First-principles data

| Compound | Symmetry | System | Functional | Density of electronic states g(E) within roughly 0.4 eV on either side of the Fermi level [states/eV per atom] |
|---|---|---|---|---|
| cubic Nb4GaS8 | F-43m | external pressure of 4 GPa | HSE | 0.404 |
| orthorhombic Au3InSb2 | Cmcm | uniaxial [100] strain of +2%, laterally clamped | BLYP | 0.383 |